Q: What does DFT (r2SCAN) give for HfNb17N18 (Imm2, No. 44)?
A: The unit-cell parameter a is 8.717 angstrom, the unit cell dimension b is 8.718 angstrom and the length of lattice vector c is 10.34 angstrom.

Q: What does TPSS give for AuBeSb (Cmc21, No. 36)?
A: The near-Fermi-level density of states (DOS, window half-width ≈ 0.4 eV) is 0.160 states/eV per atom.

Q: What does DFT (PBEsol) give for the neutral point defect Ge_Pt (next to 2 Ge and 4 Si) in Pt2GeSi (Pmma, No. 51) (periodic cell with 32 atoms)?
A: The mean outward displacement of first-shell atoms from the defect site is 0.054 angstrom and the greatest distance moved by any host atom is 0.108 angstrom.

Task: estimate the hybrid DFT (HSE06) result for a freestanding sheet of CdZnP2S6 (C2, No. 5) (2 monolayers).
Answer: calculated band-gap energy 3.3 eV

Q: What does DFT (PBEsol) give for MnAsO3 (R3m, No. 160)?
A: The volume is 12 Å³ per atom.

Q: What does DFT (PBEsol) give for the (100) surface of Hf6CN5 (C2/m) (13.5 Å film)?
A: The near-Fermi-level density of states (DOS, window half-width ≈ 0.2 eV) is 0.253 states/eV per atom.

Task: estimate the DFT (r2SCAN) result for the (010) face of MgCd3O4 (Amm2, No. 38) (film thickness 4.3 Å).
Answer: average nearest-neighbor distance ⟨dNN⟩ 2.046 angstrom, film thickness measured between the outermost atomic centers 3.202 angstrom and smallest interatomic separation 1.915 angstrom

Q: What does DFT (r2SCAN) give for scandium aluminate (R-3, No. 148)?
A: The calculated direct gap Eg,dir is 5.089 eV.